Computed values

| Compound | Space group | Case | Theory | Remark | Maximum zone-center phonon frequency (no LO-TO splitting) [cm-1] |
|---|---|---|---|---|---|
| MoCo2 | #63 | at 10 GPa | DFT-r2SCAN | without LO-TO splitting | 313 |
| Nb3WSn2 | #38 | - | DFT-r2SCAN | without LO-TO splitting | 225 |
| YAgCuIn | #216 | - | DFT-PBEsol | without LO-TO splitting | 176 |
| PtCu3 | #221 | +3% uniaxial strain along [110] | PET-OMAD-S (machine-learned potential) | without LO-TO splitting | 234 |
| MgGa5 | #189 | - | DFT-r2SCAN | without LO-TO splitting | 215 |
| HfIrCu | #63 | -0.8% biaxial strain in the (010) plane | DFT-HSE06 | without LO-TO splitting | 240 |
| CsInBr2 | #166 | +0.75% biaxial strain in the (0001) plane | DFT-r2SCAN | without LO-TO splitting | 86 |
| ScGaAl2O6 | #160 | - | r2SCAN+D3(BJ) | without LO-TO splitting | 751 |
| ZrVBi | #139 | - | SevenNet-l3i5 (machine-learned potential) | without LO-TO splitting | 165 |
| ScBiS3 | #161 | +1.6% uniaxial strain along [1-100], other dimensions held | DFT-r2SCAN | without LO-TO splitting | 335 |
| In3Al2P3As2 | #44 | - | DFT-PBEsol | without LO-TO splitting | 407 |
| NbV4W | #216 | - | MACE-MPA-0 (machine-learned potential) | without LO-TO splitting | 262 |
| CuAu-ordered copper aluminum diselenide | - | - | vdW-DF-cx | without LO-TO splitting | 373 |
| CdZn3Se3Te | Cm | - | DFT-PBEsol | without LO-TO splitting | 202 |
| orthorhombic cesium lead bromide | #62 | -0.8% uniaxial strain along [001] | DFT-PBEsol | without LO-TO splitting | 146 |
| TiSn2Se6 | #12 | - | rVV10 | without LO-TO splitting | 243 |